Calculated properties

Crystal  Space group  System  Theory  Remark  Result
hydroxylated β-Ga2O3(010) with 5.8 terminal and 5.8 bridging OH/nm²  -  reaction O-H* + O-Sn(NMe2)3* → (O)2Sn(NMe2)2* + HNMe2 (later ligand exchange; following O-H* + Sn(NMe2)4 → O-Sn(NMe2)3* + HNMe2; the grafted Sn is bonded to one O and one OH of the surface), 1.37 nm² cell  r2SCAN+rVV10  -  ZPVE correction to the barrier height, referenced to the path's starting point -0.09 eV
substitutional defect (CN)_Te in an unsupported 2H-MoTe2 monolayer  -  -  rev-vdW-DF2  such values missed their lab check  ε(+1/0) − E_v 0.70 eV; E_c − ε(+1/0) 0.41 eV; (+1/0) transition level referenced to vacuum -4.38 eV; ε(0/-1) − E_v 1.01 eV; E_c − ε(0/-1) 0.10 eV; (0/-1) transition level referenced to vacuum -4.07 eV
free-standing HfO2 slab (parent phase: antipolar orthorhombic Pbca, orientation: (211), cation layers: 5)  -  indexed on a 10.0 × 5.2 × 5.0 Å cell, bare  PBEsol on r2SCAN+rVV10 geometries  not checked against measurements  specific surface energy (mean of both faces) 1.30 J m⁻²; ΔE vs. bulk monoclinic (P21/c) 404.7 meV per cation; E_rel of the parent crystal (reference: bulk monoclinic P21/c) 42.3 meV per cation; unsigned vacuum potential jump ΔV_vac between opposite faces 0.00 eV
H at an interstitial site in amorphous InGaZnO4 formed by cooling at 270 K/ps  -  mean over sites  HSE06 (relaxed in HSE06) + transition-state theory with r2SCAN prefactors  a learned potential made the glass; not checked against measurements  log10 of the intersite proton jump rate in Hz at 100 °C, lowest-barrier hop between O sites, charge state +1 5.0; log10 of the intersite proton jump rate in Hz at 250 °C, lowest-barrier hop between O sites, charge state +1 7.3; log10 of the intersite proton jump rate in Hz at 400 °C, lowest-barrier hop between O sites, charge state +1 8.5
a-GaZnO (Ga:Zn = 1:2)  -  H atom (neighbours Zn at 1.72 Å (which has 5 O), Ga at 1.95 Å (4 O); nearest O at 2.28 and 2.29 Å) with the most spin in its sphere at interstitial H (charge 0; as H on metal; nearest metals Zn at 1.7 Å, Ga at 1.9 Å, Ga at 2.7 Å, Zn at 2.9 Å and Ga at 2.9 Å)  LAK on r2SCAN geometries  a learned potential made the glass; the structure isn't a minimum in HSE06; this form is never the stable one in HSE06  N_s↑ − N_s↓ in the atom's PAW sphere 0.223 electrons
SnO2 (P42/mnm) with P on 6.25% of the Sn sites (1.7×10²¹ cm⁻³)  -  periodic array of neutral dopants, at the undoped r2SCAN lattice, no spin-orbit coupling  TASK on r2SCAN geometries  not checked against measurements  number of conduction electrons per impurity atom 1
OH-terminated bixbyite In2O3(111) with a bridging OH density of 3.4 nm⁻²  -  -  PBEsol ΔSCF on r2SCAN+rVV10 geometries  its calibration, in a metal, may not carry over  binding energy E_b of the 3d5/2 level of interior indium approximately 4 Å deep (with respect to the vacuum level, aligned to one measured peak) 448.19 eV
O in the symmetric tilt Σ3(111)/[1-10] GB of fcc Ir  -  one solute atom per 0.77 nm²  DFT (PBEsol)  the same calculation in r2SCAN missed its lab check  min E_seg vs. substitutional solute in bulk Ir (E_seg < 0: segregation favored) -0.16 eV
RuAl  Pm-3m  free-standing 0.21 nm thick (110) film, 1 atomic layer, 300 K, current along [001]  RPBE on rescaled r2SCAN geometries  not checked against measurements  Sharvin conductance per unit width with E_F shifted by -0.2 eV 4.09 G₀/nm; Sharvin conductance per unit width with E_F shifted by -0.1 eV 3.68 G₀/nm; Sharvin conductance per unit width with E_F shifted by +0.1 eV 3.43 G₀/nm; Sharvin conductance per unit width with E_F shifted by +0.2 eV 3.24 G₀/nm
the gas-phase dissociative electron attachment e⁻ + SiCpMe3 → SiMe3 + Cp⁻  -  -  PBE0-D3(BJ)//ωB97X-D3(BJ)  not checked against measurements  thermochemical threshold at 0 K 1.36 eV
polar orthorhombic (Pca21) HfO2 with Lu on 3.12% of the cation sites and Nb on 3.12% of the cation sites  -  stress-free, one quasi-random Hf30LuNbO64 cell, uniform polarization reversal with the polar and spacer layers swapping roles  DFT-LDA  not checked against measurements; another path to the same state is lower  ferroelectric switching barrier 130.7 meV per formula unit
bimolecular gas-phase exchange SiHCl3 + SiH2Cl2 → SiCl4 + SiH3Cl  -  -  PBE0-D3(BJ)//ωB97X-D3(BJ)  not checked against measurements  298 K activation enthalpy for the singlet channel measured from the separated-reactant asymptote 170.1 kJ mol⁻¹
diamond cubic elemental silicon  -  interstitial yttrium (Y_i), charge +1, spin 1, about C3v symmetry, nucleus: Si with 4 Si at 2.33 to 2.50 Å and 1 Y at 2.87 Å, 2.87 Å from the atom with the most spin, mean of 3 alike  r2SCAN on HSE06 geometries  the ground state is unsure; the isotropic part lacks core polarization  Si-29 contact hyperfine constant -5.51 MHz; anisotropic HF interaction constant b for ²⁹Si (defined by A∥ = a + 2b) -5.12 MHz
gaseous SnF3I  -  name: trifluoroiodotin  ωB97X-D3(BJ)  -  r(Sn-F) (center to ligand) 1.890 angstrom; r(Sn-I) 2.570 angstrom; F–Sn–F valence angle 106 °; F–Sn–I interatomic angle 113 °
the gas-phase reaction Al(CH3CH(CH3)O)(CH3)2 + SiF(OSiH3)3 → Al(CH3)2F + Si(OSiH3)3(OCH(CH3)2)  -  second reactant: a molecular model of a fluoride; surface modeled: silica  ωB97X-D3(BJ)  the pair has a much lower bound form, so the molecule may stay on the site instead  reaction entropy ΔS_r (298 K, 1 bar) -9.0 J/(mol K); ZPE correction to ΔH_rxn 0.0 kJ mol⁻¹
Al(NMe2)3 adsorbed on Si0.5Ge0.5(100)-(2×1), with one H on each dimer atom  -  coverage 0.82 per nm², intact  r2SCAN+rVV10  not checked against measurements; one random arrangement of the alloy; counts from the monomer, though the vapour can be largely dimers; at best metastable, as a reacted form is lower in r2SCAN+rVV10  adsorbate binding energy E_b (more negative = stronger binding) -0.65 eV